Computed values

crystal  space group  method  result
tetragonal In2S3  -  r²SCAN  m_h (∥ ab) 1.1 m_0
AgTaWO6  P-31c  r²SCAN  m_h (∥ ab) 1.6 m_0; hole mass parallel to the c-axis 0.88 m_0
Ni3(PO4)2  P21/c  r²SCAN+U  hole mass parallel to the c-axis 5.4 m_0; m_h* normal to the bc plane 19 m_0; hole mass along the b-axis 33 m_0
NaAlNb(PO4)3  #161  r²SCAN  m_h (∥ ab) 1.6 m_0; hole mass parallel to the c-axis 5.5 m_0
LaBiCu2O2S2  #99  r²SCAN  m_h (∥ ab) 1.5 m_0
C12H12NaO12Sm  C2221  r²SCAN+rVV10  hole mass parallel to the c-axis 1.1 m_0
RbLi3S2  C2/m  r²SCAN  hole band mass in a direction inclined at 7° to [001] 0.89 m_0; hole mass along the b-axis 3.2 m_0; hole effective mass at 7° from the normal to the bc plane 9.8 m_0
Ba4InSbO8  #65  r²SCAN  hole effective mass along the a axis 1.9 m_0; hole mass parallel to the c-axis 2.9 m_0; hole mass along the b-axis 4.0 m_0
double perovskite Sr2DyNbO6  -  r²SCAN  m* of holes at 2° from the a-axis 5.0 m_0; effective mass of holes at 2° to the ab-plane normal 6.3 m_0; hole mass along the b-axis 7.9 m_0
C5H8NO3PS  #14  r²SCAN+rVV10  hole mass m_h at 22 degrees from [101] 4.4 m_0; hole mass along the b-axis 5.0 m_0
C11H18O3S2  P21  r²SCAN+rVV10  hole mass along the b-axis 15 m_0
CH7N3O4S  #14  r²SCAN+rVV10  hole effective mass along the a axis 7.0 m_0; hole mass along the b-axis 26 m_0